First-principles data

| crystal | symmetry | method | enthalpy of formation [eV/atom] |
|---|---|---|---|
| TlAlPAs | Cc | PBEsol | -0.15 |